harmonic phonons in HSE06 (with PBEsol+U's Born charges) predicts that LuMoO4 (C2/c) has a ⟨ωph⟩ (HSE06) of 365 cm-1, a vibrational zero-point energy (ZPE) with the HSE06 hybrid functional of 67.9 meV atom⁻¹, a HSE06-calculated lowest vibrational frequency among modes that double the unit cell (negative for an unstable mode) of 66 cm-1, an upper limit of the phonon spectrum calculated with HSE06 of 861 cm-1, a HSE06-calculated single-axis √⟨u²⟩ of O at T = 0 K of 0.0545 Å and a HSE06 mean force constant of O of 229 N/m.
harmonic phonons in HSE06 (as a correction to r2SCAN's) predicts that LiMoS2 (P-1) has a ⟨ωph⟩ (HSE06) of 282 cm-1, a vibrational zero-point energy (ZPE) with the HSE06 hybrid functional of 52.5 meV atom⁻¹, a HSE06-calculated lowest vibrational frequency among modes that double the unit cell (negative for an unstable mode) of 53 cm-1, an upper limit of the phonon spectrum calculated with HSE06 of 455 cm-1, a HSE06-calculated single-axis √⟨u²⟩ of Li at T = 0 K of 0.0958 Å and a HSE06 mean force constant of Li of 32.6 N/m.
harmonic phonons in HSE06 (as a correction to r2SCAN's) predicts that geikielite (MgTiO3) (R-3) has a ⟨ωph⟩ (HSE06) of 406 cm-1, a vibrational zero-point energy (ZPE) with the HSE06 hybrid functional of 75.5 meV atom⁻¹, a HSE06-calculated lowest vibrational frequency among modes that double the unit cell (negative for an unstable mode) of 132 cm-1, an upper limit of the phonon spectrum calculated with HSE06 of 813 cm-1, a HSE06-calculated single-axis √⟨u²⟩ of Ti at T = 0 K of 0.0377 Å and a HSE06 mean force constant of Ti of 415 N/m.
harmonic phonons in HSE06 (as a correction to r2SCAN's) predicts that VGa₃O₇ (R3m, no. 160) has a ⟨ωph⟩ (HSE06) of 402 cm-1, a vibrational zero-point energy (ZPE) with the HSE06 hybrid functional of 74.7 meV atom⁻¹, a HSE06-calculated lowest vibrational frequency among modes that double the unit cell (negative for an unstable mode) of 64 cm-1, an upper limit of the phonon spectrum calculated with HSE06 of 1074 cm-1, a HSE06 mean force constant of O of 274 N/m and an average O phonon frequency (HSE06) of 466 cm-1.
harmonic phonons in HSE06 (as a correction to r2SCAN's) gives α-bismuth niobate a ⟨ωph⟩ (HSE06) of 337 cm-1, a vibrational zero-point energy (ZPE) with the HSE06 hybrid functional of 62.6 meV atom⁻¹, a HSE06-calculated lowest vibrational frequency among modes that double the unit cell (negative for an unstable mode) of 28 cm-1, an upper limit of the phonon spectrum calculated with HSE06 of 908 cm-1, a HSE06 mean force constant of O of 204 N/m and an average O phonon frequency (HSE06) of 414 cm-1.